First-principles data

Compound, Functional, Remark, Standard reduction potential vs SHE [V]
the aqueous half-reaction [Ti(H2O)7]⁴⁺ + e⁻ ⇌ [Ti(H2O)6]³⁺ + H2O, PBE0-D3(BJ)/SMD//B3LYP-D4 with 12 explicit outer waters, the method's mean absolute error on like measurements is 0.19 V, 1.33